DFT results

| Compound | System | Theory | Remark | Result |
|---|---|---|---|---|
| interstitial H in amorphous In-Ga-Zn oxide (In:Ga:Zn = 1:3:2) | - | HSE | a learned potential made the glass; the activation energy is too high, to judge by measurements | σ_Em,LR over samples, from the deepest site, q = +1 0.22 eV |
| single ruthenium adatom on suspended monolayer WS2 (1H polytype) without defects | - | HSE06+rVV10 on r2SCAN+rVV10 geometries | not checked against measurements; assumes that the spin changes freely | energy barrier for passing through the monolayer from the landing site 4.00 eV |
| amorphous InGaZnO4 (cooled at 3 K/ps) | In atom (bonded to 5 O at 2.08 to 2.19 Å), defect-free, quenched sample 2 | r²SCAN | such values missed their lab check, which had only other elements; a learned potential made the glass | nuclear quadrupole interaction constant C_Q(¹¹⁵In) -139 MHz; EFG asymmetry parameter η 0.81 |
| single adatom of Ru on Cu(100) with one quarter of its top-layer sites taken by Mn | - | RPBE | not checked against measurements; functionals disagree on its spin; the added element's arrangement is assumed | E_d (hopping, easiest direction) 0.858 eV; exchange diffusion barrier with a surface atom 0.761 eV |
| clean Si(001)-(2×1) | reaction H2O(g) → OH* + H* (dissociative adsorption) at neighbouring atoms of two dimers in one row (bare Si and bare Si), 2.36 nm² supercell | transition-state theory on HSE06-D3(BJ)//r2SCAN+rVV10 | r2SCAN+rVV10 missed its lab check on barriers; the path was followed in a higher electronic state | log10(k/s⁻¹) from the adsorbed state at 1000 °C 11.3 |
| Al0.67Sc0.33N (wurtzite), Gd content 4.17% of cation sites | 0 GPa, one Al30Sc16Gd2N48 quasirandom supercell, spatially uniform +P to −P switching through P6_3/mmc | HSE06 on r2SCAN+rVV10 geometries | 4f levels left out | calculated E_g (at the transition state) 2.5 eV |
| first intermediate in the aqueous cleavage of the Si-O bond of SiF2-O in the ring SiF2O(SiH2O)3 (a cluster model of SiO2) by F⁻ | 3 further explicit waters, etchant at 1 mol/L, associative path; at this point: adduct | ωB97M-V/SMD//B3LYP-D4 | - | Wiberg bond index of the Si–O bond to the leaving group 0.66; q_IAO(central Si) 1.99 e; leaving O atom charge (IAO) -1.01 e |
| CH3CH(CH3)OH(ads) → CH3CH(CH3)O(ads) + H(ads) on Al-terminated γ-TiAl(110) | - | harmonic transition-state theory on RPBE//rev-vdW-DF2 | - | log10(k_f/s⁻¹) at 200 °C 8.6; log10(k_f/s⁻¹) at 300 °C 9.4; log10(k_f/s⁻¹) at 400 °C 9.9; common logarithm of the rate constant of the back reaction in s⁻¹ per site, at 300 °C and unit coverages 1.3; log10 of the reactive sticking probability at 300 °C -5.2 |